Computed values

1. MoNb2Ta2P5 (space group P-6m2), Mo_i⁰ defect, 30-atom supercell, referenced to the pure elements: PBEsol defect formation enthalpy ΔHf 6.42 eV
2. CuPdHf4 (space group P4/mmm), H_i⁰ defect, 54-atom supercell, referenced to the pure elements: PBEsol defect formation enthalpy ΔHf -0.68 eV
3. ZrTl2S3 (space group P21/m), V_Zr⁰ defect, 24-atom supercell, referenced to the pure elements: r²SCAN-L (remark: doubtful: it includes the strain energy of another functional's geometry) defect formation enthalpy ΔHf 7.88 eV
4. SnGa7Ba2 (space group P-4m2), V_Ga⁰ defect (site 3 of 5), 30-atom supercell, referenced to the pure elements: vdW-DF-cx (remark: doubtful: it includes the strain energy of another functional's geometry) defect formation enthalpy ΔHf 0.78 eV
5. AgMo3 (space group Cmmm), V_Ag⁰ defect, 36-atom supercell, Mo-rich conditions: PET-OMat-S (machine-learned potential) defect formation enthalpy ΔHf 1.85 eV
6. SnHgSrBa (space group F-43m), Ba_Hg⁰ defect, 32-atom supercell, referenced to the pure elements: r2SCAN defect formation enthalpy ΔHf 1.25 eV
7. silicon monophosphide (space group P-3m1), V_P⁰ defect, 36-atom supercell, P-rich conditions: HSE06+D3(BJ) (remark: doubtful: it includes the strain energy of another functional's geometry) defect formation enthalpy ΔHf 3.38 eV
8. Ti3Cu (space group Pm-3n), neutral Ti vacancy, 32-atom cell, Ti-rich: PBEsol defect formation enthalpy ΔHf 2.25 eV
9. CuTlSe (space group P4/nmm), F_i⁰ defect, 24-atom supercell, referenced to the pure elements: PET-MAD-S 1.6 (machine-learned potential) (remark: doubtful: it includes the strain energy of another functional's geometry) defect formation enthalpy ΔHf -3.14 eV
10. AlGa7N5P3 (space group Pm), N_i⁰ defect, 32-atom supercell, referenced to the pure elements: r²SCAN+D3(BJ) (remark: doubtful: it includes the strain energy of another functional's geometry) defect formation enthalpy ΔHf 2.32 eV
11. AgFeSc2 (space group P4/mmm), Ag_Sc⁰ defect, 32-atom supercell, referenced to the pure elements: r2SCAN defect formation enthalpy ΔHf 1.41 eV
12. Mo3TiSe2Te6 (space group P3m1), V_Te⁰ defect (site 3 of 6), 36-atom supercell, referenced to the pure elements: rVV10 defect formation enthalpy ΔHf 2.49 eV
13. Ga3Al5As8 (space group Pmm2), neutral Ga-on-Al antisite (site 2 of 4), 64-atom cell, from the pure elements: HSE06 (remark: doubtful: it includes the strain energy of another functional's geometry) defect formation enthalpy ΔHf 0.34 eV
14. Zn3CdSTe3 (space group Pm), V_Cd⁰ defect (next to 1 S and 3 Te), 32-atom supercell, referenced to the pure elements: r2SCAN defect formation enthalpy ΔHf 2.62 eV
15. Sn4AgAuPd2 (space group P2/m), V_Sn⁰ defect (next to 2 Ag, 1 Au and 3 Pd), 32-atom supercell, referenced to the pure elements: r2SCAN defect formation enthalpy ΔHf 1.59 eV
16. magnesium germanium diphosphide (space group P-4m2), V_P⁰ defect, 32-atom supercell, referenced to the pure elements: SCAN (remark: doubtful: it includes the strain energy of another functional's geometry) defect formation enthalpy ΔHf 1.84 eV
17. Mg2CaS3 (space group Immm), V_Ca⁰ defect, 30-atom supercell, referenced to the pure elements: r2SCAN defect formation enthalpy ΔHf 7.60 eV
18. TiPt4Se5Te5 (space group P3m1), neutral Te vacancy (site 3 of 5), 45-atom cell, from the pure elements: rVV10 defect formation enthalpy ΔHf 1.35 eV
19. CdHgZnS3 (space group P1), neutral S vacancy (site 2 of 4), 24-atom cell, from the pure elements: rev-vdW-DF2 defect formation enthalpy ΔHf 1.28 eV
20. Ge2Si3 (space group I-4m2), Si_i⁰ defect, 30-atom supercell, Ge-rich conditions: r2SCAN defect formation enthalpy ΔHf 4.11 eV
21. Ni2SrSi2N (space group I4/mmm), Si_Ni⁰ defect, 30-atom supercell, referenced to the pure elements: r²SCAN+rVV10 defect formation enthalpy ΔHf 1.16 eV
22. PdZr2S4 (space group I41/amd), V_S⁰ defect, 28-atom supercell, referenced to the pure elements: PET-OMat-S+D3(BJ) (machine-learned potential) defect formation enthalpy ΔHf 3.84 eV
23. WSnCdO6 (space group P42nm), V_O⁰ defect (3-fold site), 36-atom supercell, referenced to the pure elements: r2SCAN defect formation enthalpy ΔHf 3.52 eV
24. Au2Ag (space group I4/mmm), neutral O interstitial, 27-atom cell, Ag-rich: PBEsol (remark: doubtful) defect formation enthalpy ΔHf 1.14 eV